First-principles data

| formula | symmetry | functional | formation energy per atom [eV/atom] |
|---|---|---|---|
| Sc-Co-Ag compound Sc$_8$CoAg$_2$ | Cm | r2SCAN | -0.08 |